Simulation summary

* bare α-Al2O3(0001), ordered monolayer of the amine C8H19N (R-NH2 → RNH2*, R = octyl), 3.41 molecules per nm², 2 per cell: rev-vdW-DF2 (remark: this kind of calculation missed its lab check; such tilts were far too large) tail tilt ⟨θ⟩ from the surface normal 52.5 degrees
* bare monoclinic HfO2(001) substrate, ordered monolayer of the alcohol C4H10O (R-OH → RO* + H*, R = butyl, H* on a surface anion), molecular coverage 2.53 nm⁻², 2 per periodic cell: rev-vdW-DF2 (remark: this kind of calculation missed its lab check; such tilts were far too large) tail tilt ⟨θ⟩ from the surface normal 50.5 degrees
* clean Cu(100), ordered monolayer of the thiol C12H23F3S (R-SH → RS* + ½ H2, R = 12,12,12-trifluorododecyl), molecular coverage 4.51 nm⁻², 2 per periodic cell: rev-vdW-DF2 (remark: this kind of calculation missed its lab check; without the metal adatoms that real thiolates bind; such tilts were far too large) tail tilt ⟨θ⟩ from the surface normal 35 degrees
* β-phase Si3N4(0001) (areal densities: OH 6.0 nm⁻², NH 6.0 nm⁻²), ordered monolayer of the silanetriol C4H12O3Si (O-H* + R-Si(OH)3 → O-Si(OH)2R* + H2O, R = butyl), molecular coverage 4 nm⁻², 2 per periodic cell: rev-vdW-DF2 (remark: this kind of calculation missed its lab check; such tilts were far too large; the silanes aren't cross-linked) tail tilt ⟨θ⟩ from the surface normal 11 degrees
* clean Ta(110), ordered monolayer of the thiol C6H6S (R-SH → RS* + ½ H2, R = phenyl), molecular coverage 4.35 nm⁻², 2 per periodic cell: rev-vdW-DF2 (remark: this kind of calculation missed its lab check; such tilts were far too large) tail tilt ⟨θ⟩ from the surface normal 7.5 degrees
* clean Cu2O(111) surface, ordered monolayer of the amine C4H11N (R-NH2 → RNH2*, R = butyl), molecular coverage 4.84 nm⁻², 3 per periodic cell: rev-vdW-DF2 (remark: this kind of calculation missed its lab check; such tilts were far too large; a non-stoichiometric surface may be more stable; not every molecule is bonded to the surface; includes a rearrangement of the surface) tail tilt ⟨θ⟩ from the surface normal 35 degrees
* bare Au(111), ordered monolayer of the thiol C12H26S (R-SH → RS* + ½ H2, R = dodecyl), 3.92 molecules per nm², 2 per cell: rev-vdW-DF2 (remark: this kind of calculation missed its lab check; without the metal adatoms that real thiolates bind; such tilts were far too large; without the herringbone reconstruction) tail tilt ⟨θ⟩ from the surface normal 47 degrees
* bare anatase TiO2(101), ordered monolayer of the thiol C12H23F3S (R-SH → RS* + H*, R = 12,12,12-trifluorododecyl, H* on a surface anion), 3.45 molecules per nm², 2 per cell: rev-vdW-DF2 (remark: this kind of calculation missed its lab check; such tilts were far too large; protons moved, so the layer isn't quite the equation's product) tail tilt ⟨θ⟩ from the surface normal 49.5 degrees
* bare Mo(110), ordered monolayer of the alkyne C8H6 (R-C≡CH → RCC* + ½ H2, R = phenyl), 4.77 molecules per nm², 2 per cell: rev-vdW-DF2 (remark: this kind of calculation missed its lab check; such tilts were far too large) tail tilt ⟨θ⟩ from the surface normal 11 degrees
* hydroxylated (0001) surface of α-quartz SiO2 (geminal silanols, 9.7 OH/nm²), ordered monolayer of the aminosilane C16H37NSi (O-H* + R-SiMe2(NMe2) → O-SiMe2R* + HNMe2, R = dodecyl), molecular coverage 1.95 nm⁻², 2 per periodic cell: rev-vdW-DF2 (remark: this kind of calculation missed its lab check; such tilts were far too large) tail tilt ⟨θ⟩ from the surface normal 67.5 degrees
* clean TiN(100) surface, ordered monolayer of the alkyne C6H10 (R-C≡CH → RCC* + ½ H2, R = butyl), molecular coverage 4.48 nm⁻², 2 per periodic cell: rev-vdW-DF2 (remark: this kind of calculation missed its lab check; such tilts were far too large) tail tilt ⟨θ⟩ from the surface normal 50 degrees
* clean Ag(111), ordered monolayer of the thiol C4H10S (R-SH → RS* + ½ H2, R = butyl), molecular coverage 5.56 nm⁻², 2 per periodic cell: rev-vdW-DF2 (remark: this kind of calculation missed its lab check; without the metal adatoms that real thiolates bind; such tilts were far too large) tail tilt ⟨θ⟩ from the surface normal 9.5 degrees
* clean W(110), ordered monolayer of the amine C12H27N (R-NH2 → RNH2*, R = dodecyl), molecular coverage 4.04 nm⁻², 2 per periodic cell: rev-vdW-DF2 (remark: this kind of calculation missed its lab check; such tilts were far too large) tail tilt ⟨θ⟩ from the surface normal 47 degrees
* bare monoclinic WO3(001) substrate, ordered monolayer of the carboxylic acid C12H24O3 (R-COOH → RCOO* + H*, R = 11-hydroxyundecyl, H* on a surface anion), molecular coverage 3.69 nm⁻², 2 per periodic cell: rev-vdW-DF2 (remark: this kind of calculation missed its lab check; such tilts were far too large; protons moved, so the layer isn't quite the equation's product) tail tilt ⟨θ⟩ from the surface normal 49 degrees
* bare Co(0001), ordered monolayer of the alkyne C10H18 (R-C≡CH → RCC* + ½ H2, R = octyl), 5.44 molecules per nm², 2 per cell: rev-vdW-DF2 (remark: this kind of calculation missed its lab check; such tilts were far too large) tail tilt ⟨θ⟩ from the surface normal 23 degrees
* bare rutile SnO2(110), ordered monolayer of the thiol C18H38S (R-SH → RS* + H*, R = octadecyl, H* on a surface anion), molecular coverage 3.11 nm⁻², 2 per periodic cell: rev-vdW-DF2 (remark: this kind of calculation missed its lab check; sensitive to the slab's thickness; such tilts were far too large) tail tilt ⟨θ⟩ from the surface normal 59 degrees
* bare monoclinic ZrO2(-111), ordered monolayer of the thiol C18H38S (R-SH → RS* + H*, R = octadecyl, H* on a surface anion), 4.51 molecules per nm², 2 per cell: rev-vdW-DF2 (remark: this kind of calculation missed its lab check; such tilts were far too large; protons moved, so the layer isn't quite the equation's product) tail tilt ⟨θ⟩ from the surface normal 41.5 degrees
* Si(100)-(2×1):H with one H per dimer Si, ordered monolayer of the alkene C13H26 (Si-H* + R-CH=CH2 → Si-CH2CH2R*, R = undecyl), molecular coverage 3.38 nm⁻², 2 per periodic cell: rev-vdW-DF2 (remark: this kind of calculation missed its lab check; such tilts were far too large) tail tilt ⟨θ⟩ from the surface normal 56 degrees
* bare Ru(0001), ordered monolayer of the phosphonic acid C6H7O3P (R-PO(OH)2 → RPO3H* + ½ H2, R = phenyl), 3.97 molecules per nm², 2 per cell: rev-vdW-DF2 (remark: this kind of calculation missed its lab check; such tilts were far too large) tail tilt ⟨θ⟩ from the surface normal 5.5 degrees